{"compound": "reaction Mo(CH2CHCH2)Cp(CO)* → Mo(CH2CHCH2)(CO)* + (Cp)* on Mo(110)", "method": "r2SCAN+rVV10//rev-vdW-DF2", "remark": "this method puts whole depositions too far uphill", "ΔE_rxn (species adsorbed separately) [eV]": -0.52}
{"compound": "CH2CH(a) → CH2(a) + CH(a) on the iridium (111) surface", "method": "RPBE//rev-vdW-DF2", "remark": "not checked against measurements", "ΔE_rxn (species adsorbed separately) [eV]": -0.20}